Calculated properties

compound; space group; system; theory; remark; isotropic hyperfine parameter a for ²⁷Al [MHz]; ²⁷Al anisotropic hyperfine constant b (A∥ = a + 2b) [MHz]
wurtzite aluminum nitride; P63mc; Mg dopant on an Al site neighboring a Mg dopant on an Al site, charge 0, spin 1, about Cs symmetry, nucleus: Al with 4 N at 1.87 to 1.91 Å, 2.93 Å from the atom with the most spin; DD-PBE0 on HSE06 geometries; the isotropic part lacks core polarization; -10.9; 0.54